Formula; Symmetry; Theory; Average volume per atom [Å^3/atom]
AuZrP₂; P4/nmm; r2SCAN; 17.2